Calculated properties

[r2SCAN on r2SCAN+rVV10 geometries] clean Rh(111), I atom (bonded to Ti, and to 2 Rh of the surface) of intact adsorbed TiI4, coverage 1.01 per nm² (remark: partly dissociated, with a bond stretched by over 18%; at best metastable, as a reacted form is lower): atoms-in-molecules (AIM) charge on I in the ground state = -0.29 e, Bader charge on I in the core-hole state, including the charge of the hole = 0.00 e, Bader electron gain ΔN of the adsorbate in response to core ionization (overestimates the transferred charge) = 0.82